Calculated properties

According to DFT-PBE, tetragonal CsKNO₈I (space group I4̄m2) (uniaxial strain ∥ [110]: +1.2%) (remark: doubtful: the average over energy may be far from the value at the Fermi level itself, and can even change the other way) has a density of states within about 0.4 eV of the Fermi level of 0.638 states/eV per atom.
According to PET-OMat-S (machine-learned potential), trigonal FeIrNi₂ (space group P3̄m1) has a lowest optical phonon at the zone centre (negative if imaginary) of 81.75 cm⁻¹.
According to DFT-PBEsol, rhombohedral Ca₆CoPdTi₂O₁₂ (space group R32) (remark: doubtful: a missing or small moment may come from starting with too little spin, or none) has a formation energy of -2.61 eV per atom.
According to PET-MAD-S 1.6 (machine-learned potential), Al3B5As8 (space group Cm) (remark: without LO-TO splitting) has a highest zone-center phonon of 730 cm⁻¹.